Calculated properties

[HSE06] monoclinic HfO2 (space group P21/c), Mo-on-Hf substitution (Mo_Hf), charge 0, spin 1, about C1 symmetry, nucleus: Hf with 7 O at 2.04 to 2.25 Å, 3.41 Å from the atom with the most spin (remark: hardly checked against measurements for such a metal; the isotropic part lacks core polarization): A_iso(¹⁷⁷Hf) = 7.73 MHz, ¹⁷⁷Hf anisotropic hyperfine parameter b (A∥ = a + 2b) = 0.33 MHz